Simulation summary

Q: What does r²SCAN give for an O atom (bonded to 1 In, 1 Ga and 1 Zn at 1.84 to 2.17 Å) in amorphous InGaZnO4 of low density (5.53 g/cm³) (defect-free, quenched sample 2) (remark: such values missed their lab check; a learned potential made the glass)?
A: The quadrupole coupling C_Q of ¹⁷O is 5.79 MHz and the field-gradient asymmetry η is 0.34.